crystal, case, method, remark, result
adsorbate-free Ir (111) facet, "C atom (bonded to 2 H, O and C) of intact adsorbed EtOH, at a coverage of 0.98/nm²", r2SCAN on r2SCAN+rVV10 geometries, -, "Bader charge of C (ground state) 0.41 e; Bader charge of C (with the core hole, counting its charge) -0.61 e; adsorbate's gain of Bader electrons with the core hole (which overstates the charge transfer) 0.38"
2×1-reconstructed Si(100) slab with both atoms of every dimer singly H-terminated, "C atom (in C3H7Cl2Si; bonded to 2 H and 2 C) of the adsorbed product of the step Si-H* + Si(nPr)Cl3 → Si-Si(nPr)Cl2* + HCl, at a coverage of 0.85/nm²", r2SCAN on r2SCAN+rVV10 geometries, the product may have lower forms, "Bader charge of C (ground state) 0.04 e; Bader charge of C (with the core hole, counting its charge) -1.07 e; adsorbate's gain of Bader electrons with the core hole (which overstates the charge transfer) 0.26"
bare W(110), "C atom (bonded to 3 H and Si; one of 3 alike) of intact adsorbed SiMe3(OMe), coverage 0.88 per nm²", r2SCAN on r2SCAN+rVV10 geometries, -, Bader charge of C (ground state) -0.72 e; range of the initial-state C 1s shifts over the like atoms (highest less lowest) 0.21 eV
hydroxylated m-HfO2(-111) with terminal and bridging OH coverages of 2.3 and 2.3 nm⁻², "C atom (bonded to 3 C and Ru; one of 2 alike) of intact adsorbed tricarbonyl(2,3-dimethylbutadiene)ruthenium, at a coverage of 0.76/nm²", r2SCAN on r2SCAN+rVV10 geometries, -, "Bader charge of C (ground state) -0.12 e; Bader charge of C (with the core hole, counting its charge) -1.20 e; adsorbate's gain of Bader electrons with the core hole (which overstates the charge transfer) 0.07"